- Cs<sub>3</sub>YBr<sub>6</sub> [Fm-3m]: MS2 calculated direct band gap 4.796 eV
- Bi2Al2As3I3, sheet, on the lattice of Bi2Al2As3Br3: optB88-vdW calculated direct band gap 1.045 eV
- MgAg<sub>2</sub>GeTe<sub>4</sub> [I-4], -2.4% (001) biaxial strain, out-of-plane dimension fixed: HSE06@PBE calculated direct band gap 1.140 eV
- Ga<sub>7</sub>P<sub>5</sub>As<sub>2</sub> [R3m]: HSE calculated direct band gap 1.930 eV